DFT results

diamond (C), C self-interstitial, charge -2, Cs symmetry, local vibrational mode: the 2nd highest of 3 found about its light atoms; r²SCAN (remark: the structure may be metastable in r2SCAN); harmonic wavenumber: 1607 cm⁻¹; harmonic wavenumber ν̃ with the defect's carbon-12 atom replaced by carbon-13: 1597 cm⁻¹; harmonic LVM frequency ω with ¹³C instead of ¹²C at one neighbour 1.33 Å from the defect C atom: 1573 cm⁻¹